According to ωB97M-V//ωB97X-D3(BJ), the gas-phase dissociation TeH(NHMe)⁺ → Te(NHMe) + H⁺ (remark: not checked against measurements) has a dissociation energy at 0 K of 8.19 eV.
According to ωB97M-V//ωB97X-D3(BJ), the reaction CH2OH⁺(g) → HCHO⁺(g) + H(g) (parent molecule: hydroxymethyl radical) (remark: not checked against measurements) has a dissociation energy at 0 K of 4.52 eV.
At the ωB97M-V//ωB97X-D3(BJ) level, gas-phase fragmentation of the FeF(CO)4⁻ anion to Fe(CO)4⁻ and atomic fluorine (remark: not checked against measurements; far from the other functionals; the double hybrid and the other functionals disagree) shows a dissociation energy at 0 K of 4.08 eV.
At the ωB97M-V//ωB97X-D3(BJ) level, the breakup of the free TiF2(NH2)⁻ ion into separated TiF2 and NH2⁻ fragments (remark: not checked against measurements; a ground state's spin is unsure; spin-contaminated) shows a dissociation energy at 0 K of 3.93 eV.
According to ωB97M-V//ωB97X-D3(BJ), the breakup of the free B(SiH3)2⁻ ion into separated B(SiH3) and SiH3⁻ fragments (remark: not checked against measurements; a structure keeps a stray imaginary mode) has a dissociation energy at 0 K of 3.48 eV.
At the ωB97M-V//ωB97X-D3(BJ) level, the gas-phase reaction In(NCO)3⁻ → In(NCO)2⁻ + NCO (remark: not checked against measurements) shows a dissociation energy at 0 K of 2.76 eV.
At the ωB97M-V//ωB97X-D3(BJ) level, gas-phase fragmentation of the LuOF⁻ anion to LuO⁻ and atomic fluorine (remark: not checked against measurements) shows a dissociation energy at 0 K of 5.58 eV.
At the ωB97M-V//ωB97X-D3(BJ) level, the gas-phase dissociation HfEt(NMe2)3⁺ (rearranged) → HfEt(NMe2)2⁺ (rearranged) + NMe2 (remark: not checked against measurements) shows a dissociation energy at 0 K of 2.39 eV.
According to ωB97M-V//ωB97X-D3(BJ), the gas-phase dissociation SnCl2(NH2)⁻ → SnCl(NH2)⁻ + Cl (remark: not checked against measurements) has a dissociation energy at 0 K of 4.50 eV.
At the ωB97M-V//ωB97X-D3(BJ) level, the gas-phase dissociation SrH⁺ → Sr⁺ + H (remark: not checked against measurements) shows a dissociation energy at 0 K of 2.23 eV.
At the ωB97M-V//ωB97X-D3(BJ) level, the gas-phase dissociation Ph⁺ → C6H4⁺ (SMILES c1ccccc#1) + H (parent molecule: phenyl radical) (remark: not checked against measurements) shows a dissociation energy at 0 K of 4.91 eV.
At the ωB97M-V//ωB97X-D3(BJ) level, the gas-phase dissociation HfF4(CO)⁺ (in loosely held pieces) → HfF4⁺ + CO (remark: not checked against measurements; DFT may falsely share the charge between the ion's pieces) shows a dissociation energy at 0 K of 1.89 eV.
According to ωB97M-V//ωB97X-D3(BJ), the gas-phase dissociation FeCpH(CO)2⁺ → FeCpH(CO)⁺ (rearranged) + CO (remark: not checked against measurements) has a dissociation energy at 0 K of 0.99 eV.
According to ωB97M-V//ωB97X-D3(BJ), the gas-phase dissociation C2F5I⁻ → CF2ICF2 + F⁻ (parent molecule: pentafluoroiodoethane) (remark: not checked against measurements) has a dissociation energy at 0 K of 3.31 eV.
At the ωB97M-V//ωB97X-D3(BJ) level, the gas-phase dissociation TaCpCl4⁻ → TaCl4 + Cp⁻ (remark: not checked against measurements) shows a dissociation energy at 0 K of 3.53 eV.
According to ωB97M-V//ωB97X-D3(BJ), the reaction POBr⁺(g) → PBr⁺(g) + O(g) (remark: not checked against measurements) has a dissociation energy at 0 K of 4.71 eV.